Computed values

amorphous InGaZnO4, O atom (of a hydroxyl; neighbours Ga at 1.84 Å (which has 4 O), In at 2.12 Å (5 O); H at 1.042 Å; 1.04 Å from the defect) at interstitial H (charge +1; as a hydroxyl; nearest metals Ga at 2.3 Å, In at 2.7 Å, In at 2.8 Å, Ga at 2.8 Å and In at 3.0 Å); r2SCAN ΔSCF (remark: a learned potential made the glass; without the cell's charged background, about 0.2 eV higher per unit of positive charge); O 1s chemical shift in binding energy, referenced to the average of all O sites in the defect-free film 1.31 eV